Simulation summary

formula & system & method & remark & adsorbate binding energy E$_{b}$ (more negative = stronger binding) [eV] \\
\hline
HCl adsorbed on α-cristobalite SiO2(101) with 4.9 F per nm² & coverage 0.61 per nm², intact & rev-vdW-DF2//r2SCAN+rVV10 & not checked against measurements & -0.19 \\